Simulation summary

| formula | space group | system | theory | remark | net spin within the atom's Voronoi cell [electrons] |
|---|---|---|---|---|---|
| monoclinic HfO₂ | P2₁/c | Nb–C complex (NbHf–CO), charge 0, spin 1/2, on the O site with 4 Hf at a mean 2.20 Å, about C1 symmetry, nucleus: Nb with 6 O at 1.95 to 2.30 Å and 1 C at 2.00 Å, part of the defect, 2.0 Å from the atom with the most spin | PBEsol on HSE06 geometries | this charge is never the stable one | 0.000 |